Computed values

[Ta(C4H4O5)(OH)3(H2O)] species in an aqueous medium, distorted octahedral, singlet, ligand bound by 1 alcohol O and 1 carboxyl O, protonated at carboxyl O; ligand, in any protonation state: L-malate by B3LYP-D4/C-PCM with no outer waters -> bond length from Ta to the ligand's alcohol O 1.953 Å, Ta–O_carboxyl bond distance 2.121 Å, shortest Ta–O(hydroxide) distance 1.914 Å, longest Ta–O(hydroxo) distance 1.934 Å, Ta–O distance to the aqua ligand 2.292 Å